crystal, space group, functional, energy of formation [eV per atom], experiment
Heusler Ni2ZrAl, -, DFT (PBE), -0.61, -
Ni2P, P-62m, r2SCAN meta-GGA, -0.48, "formation enthalpy -44 kcal/mol, or -0.636 eV/atom (298 K)"